Calculated properties

crystal; space group; case; theory; computed electronic band gap [eV]
Fe₂CoPd; P4/mmm; sheared by +4.5% between the [100] and [001] axes; GGA-PBEsol; 0.00